Task: estimate the DFT-PBE result for HfZr2SnO8 (space group I-4).
Answer: computed band gap 3.81 eV